{"formula": "the second intermediate in the aqueous cleavage of the Si-F bond of Si(OSiH3)2(OH)-F (a cluster model of fluorinated SiO2) by water", "case": "3 further explicit waters, in pure water, associative path; at this point: adduct", "xc": "ωB97M-V/SMD//B3LYP-D4", "Si–F(leaving group) Wiberg bond index": 0.48, "IAO partial charge of the central Si [e]": 1.91, "IAO charge on the leaving F [e]": -0.65}
{"formula": "reaction Al(N(CH3)2)3* → Al(N(CH3)2)2* + N(CH3)2* on Al/Rh-terminated RhAl(110) precovered with 12.4 F per nm²", "case": "lateral cell area: 1.77 nm²", "xc": "r²SCAN+rVV10//rev-vdW-DF2", "remark": "the same calculation in rev-vdW-DF2 missed its lab check on clean surfaces' barriers; the layer has a lower arrangement that the search missed; the surface itself rearranges; the layer rearranges into a lower form than its reference; may include a further rebuilding of the surface", "TS energy vs. gas-phase reactant [eV]": -2.58}